DFT results

trigonal Ge2SbGaTe5 [No. 156], +3% equibiaxial strain in (0001), other strain components zero
functional: r2SCAN+rVV10
remark: doubtful
N(E) within ~0.2 eV of EF: 0.197 states/eV per atom

cubic HfNF [No. 216], uniaxial strain ε = -1.2% along [111]
functional: GGA-PBEsol
calculated VBM–CBM gap: 3.9 eV